According to r2SCAN+D3(BJ), Sn2WMoS8 (P3m1, #156) (uniaxial strain ε = -1.5% along [1-100]) (remark: doubtful: the cells may differ in a second way, such as a distortion that only some of them made, so their differences needn't come from the stated change) has a cell volume per atom of 20.0 Å³/atom.
According to r2SCAN, full-Heusler ZrCo2Ga (Fm-3m, #225) has a cell volume per atom of 13.7 Å³/atom.